First-principles data

Task: estimate the r²SCAN+rVV10 result for the reaction [C4H12NSi]* + Ru(tmm)(CO)3 → [C4H12NSi]Ru(tmm)(CO)2* + CO (Ru(tmm)(CO)3 = tricarbonyl(trimethylenemethane)ruthenium) at a full inhibitor layer of bis(dimethylamino)dimethylsilane (bound by SiMe2(NMe2)2 + H* → SiC4H12N* + C2H7N; 2.0 per nm²), less one molecule per cell, on OH- and NH-terminated β-Si₃N₄(0001) (6.0 OH/nm², 6.0 NH/nm²) (1.50 nm² supercell) (remark: an unconfirmed saddle; the slab has a lower form).
Answer: reacting Ru-N distance at the transition state 2.92 angstrom and reacting Ru-C distance at the transition state 2.68 angstrom

Task: estimate the r²SCAN+rVV10 result for the reaction [C5H15N2Si]* + Ru(tmm)(CO)3 → [C5H15N2Si]Ru(tmm)(CO)2* + CO (Ru(tmm)(CO)3 = tricarbonyl(trimethylenemethane)ruthenium) at a full inhibitor layer of tris(dimethylamino)(methyl)silane (bound by SiMe(NMe2)3 + H* → SiC5H15N2* + C2H7N; 0.7 per nm²) on methylated amorphous SiO₂ as a model for SiOCH, with 2.8 Si–CH₃ nm⁻² and 1.4 OH nm⁻² (1.45 nm² supercell) (remark: an unconfirmed saddle; one patch of a glass that a learned potential made; the slab may have a lower form).
Answer: reacting Ru-N distance at the transition state 2.95 angstrom and reacting Ru-C distance at the transition state 2.73 angstrom

Q: What does r²SCAN+rVV10 give for the reaction [C5H7N2]* + Ru(tmm)(CO)3 → [C5H7N2]Ru(tmm)(CO)2* + CO (Ru(tmm)(CO)3 = tricarbonyl(trimethylenemethane)ruthenium) at a full inhibitor layer of 1,3-dimethylimidazol-2-ylidene (bound by IMe → C5H7N2* + ½ H2; 3.8 per nm²), less one molecule per cell, on bare Ru(0001) slab (1.57 nm² supercell)?
A: The reacting Ru-N distance at the transition state is 2.84 angstrom and the reacting Ru-C distance at the transition state is 2.33 angstrom.

Q: What does r²SCAN+rVV10 give for the reaction [C4H12NSi]* + Ru(tmm)(CO)3 → [C4H12NSi]Ru(tmm)(CO)2* + CO (Ru(tmm)(CO)3 = tricarbonyl(trimethylenemethane)ruthenium) at a full inhibitor layer of bis(dimethylamino)dimethylsilane (bound by SiMe2(NMe2)2 + H* → SiC4H12N* + C2H7N; 1.9 per nm²) on disordered RuO2 layer on Ru(0001), with 3.8 OH per nm² (a model of ruthenium's native oxide) (1.57 nm² cell) (remark: an unconfirmed saddle; one patch of a glass that a learned potential made)?
A: The reacting Ru-N distance at the transition state is 3.11 angstrom and the reacting Ru-C distance at the transition state is 2.93 angstrom.

Task: estimate the r²SCAN+rVV10 result for the reaction [C4H12NSi]* + Ru(tmm)(CO)3 → [C4H12NSi]Ru(tmm)(CO)2* + CO (Ru(tmm)(CO)3 = tricarbonyl(trimethylenemethane)ruthenium) at a full inhibitor layer of bis(dimethylamino)dimethylsilane (bound by SiMe2(NMe2)2 + H* → SiC4H12N* + C2H7N; 1.7 per nm²) on a-HfO₂ with a surface OH coverage of 6.7 per nm² (1.19 nm² supercell) (remark: an unconfirmed saddle; one patch of a glass that a learned potential made).
Answer: reacting Ru-N distance at the transition state 3.09 angstrom and reacting Ru-C distance at the transition state 2.91 angstrom

Q: What does r²SCAN+rVV10 give for the reaction [C4H12NSi]* + Ru(tmm)(CO)3 → [C4H12NSi]Ru(tmm)(CO)2* + CO (Ru(tmm)(CO)3 = tricarbonyl(trimethylenemethane)ruthenium) at a full inhibitor layer of bis(dimethylamino)dimethylsilane (bound by SiMe2(NMe2)2 + H* → SiC4H12N* + C2H7N; 1.8 per nm²) on a-Al₂O₃ with a surface OH coverage of 7.2 per nm² (1.11 nm² supercell) (remark: an unconfirmed saddle; one patch of a glass that a learned potential made; the slab has a lower form)?
A: The reacting Ru-N distance at the transition state is 2.97 angstrom and the reacting Ru-C distance at the transition state is 2.76 angstrom.